{"formula": "bare Mo(110) versus 4H-SiC(0001), with one OH on each top Si atom", "case": "initial uptake of MoCl5 after the inhibitor aniline (100 Pa; a full layer wherever it stays), gas-phase precursor at a pressure of 10 Pa", "xc": "transition-state theory on r2SCAN+rVV10 (no better than guessing on published processes)", "remark": "this method missed its lab check on sticking probabilities; first steps on ideal surfaces, not a film's selectivity; the limits are for a further step that takes 1 s or no time; this approach missed its lab check on selectivity; uptake on hydroxylated SiC may be too high", "lower limit of log10(uptake rate on Mo(110) / uptake rate on hydroxylated SiC) at 400 °C": 6.1, "lower limit of log10(uptake rate on Mo(110) / uptake rate on hydroxylated SiC) at 550 °C": 5.2, "upper-bound log₁₀ uptake-rate ratio, Mo(110)/hydroxylated SiC, at 400 °C": 7.9, "upper-bound log₁₀ uptake-rate ratio, Mo(110)/hydroxylated SiC, at 550 °C": 7.6}